Simulation summary

With hybrid DFT (HSE06), we obtain for TiSb2O5 (space group Pbcn, #60) a calculated minimum direct energy gap of 1.95 eV.